Crystal; Space group; System; Theory; Remark; Result
AgIn; P-6m2, hexagonal; +2% biaxial strain in the (11-20) plane, other dimensions held; GGA-PBEsol; doubtful; total energy per atom referenced to zero strain 7.931 meV/atom
ordered CuGa0.5Al0.5O2; Pnnm, orthorhombic; -4.5% biaxial strain in the (001) plane, other dimensions held; GGA-PBEsol; -; "total energy per atom referenced to zero strain 77.51 meV/atom; mean in-plane normal stress in the tension-positive convention -29.03 GPa"